DFT results

Formula	Space group	Case	Theory	Result
ZnCdCu4Ge2S8	P-42m, No. 111	-	HSE06 with spin-orbit coupling where it matters, at 300 K	m*_DOS,h (HSE06) 1.30 m_e
iron germanide (Fe2Ge)	P-62m, No. 189	-	DFT-r2SCAN	maximum magnetic moment on an individual atom 2.65 Bohr magnetons; magnetic polarization J 1.38 T; absolute value of the spin polarization at E_F 54 %; energy of the lowest non-ferromagnetic order relative to the ferromagnetic state 12 meV per magnetic atom
anti-Ruddlesden–Popper Bi2Ca4O	-	-	r²SCAN+rVV10	energy separation to the next conduction band at the CBM 0.42 eV; minimum energy spacing between the highest and second-highest valence bands near the band edge 0.00 eV; lowest hole effective mass in any crystal direction 0.32 m_e; hole effective mass in the heaviest direction 0.60 m_e; depth of the highest opposite-spin valence state below the valence band maximum 0.00 eV; separation ΔE between the top valence band and the next lower band at the hole band edge 0.00 eV
orthorhombic BiSbSe3	Pnma	temperature: 300, carriers: electrons, doping: 19	AMSET in r²SCAN with spin-orbit coupling	AMSET electron drift mobility at T = 300 K 28 cm²/(V s); Seebeck coefficient calculated with AMSET at 300 K and an electron concentration of 10¹⁹ cm⁻³ -282 μV K⁻¹; peak n-type thermoelectric power factor S²σ at 300 K from AMSET 14.2 μW/(cm K²)